formula & case & method & remark & kinetic isotope effect on the forward rate, hydrogen over deuterium (at 125 °C) & kinetic isotope effect on the forward rate, hydrogen over deuterium (at 400 °C) & kinetic isotope effect on the reverse rate, hydrogen over deuterium (at 125 °C) & kinetic isotope effect on the reverse rate, hydrogen over deuterium (at 400 °C) \\
\hline
oxygen vacancy (V_O) close to the interface between amorphous SiO$_2$ and amorphous InGaZnO$_4$ & 2.2 Å into the amorphous InGaZnO4 from interface 1, total charge +2, reaction: H in the O vacancy + H on a nearby anion → the vacancy + H2 & r2SCAN + harmonic transition-state theory & one path at one site in one model; only H's modes are counted; no tunnelling; not checked against measurements & 3.4 & 2.3 & 1.9 & 1.9 \\